intermetallic LiLa4Cd3 (I4/mmm)
functional: r2SCAN
bare conduction-electron plasma energy E_p: 3.20 eV
first (lowest) plasmon energy: 4.67 eV
above-plasmon transparency window width: 0.00 eV
LSPR quality factor −ε′/ε″ (λ = 633 nm): 0.36
solar-weighted absorptance of an optically thick sample: 40 %
T_vis of a 10 nm film: 30 %